Simulation summary

Within PBEsol, AlInSb₂ (P4̄m2, #115) (-0.5% uniaxial strain along [100]) is found to have a mean electron mass of 0.04 m_e.